NiCs2IClBr2 in #6, on the lattice of Cs2PtIClBr2 by r2SCAN meta-GGA → shear modulus (VRH average) 5.59 GPa, Hill Young's modulus E_H 13.85 GPa, ν_VRH 0.240, longitudinal sound speed in the polycrystalline material 2.130 km s⁻¹, polycrystalline transverse sound velocity 1.246 km s⁻¹
TlPd8 in #139 by GFN1-xTB (tight binding) → shear modulus (VRH average) 21.53 GPa, Hill Young's modulus E_H 60.99 GPa, C11 157.4 GPa, C12 95.27 GPa, C13 112.5 GPa, C33 138.4 GPa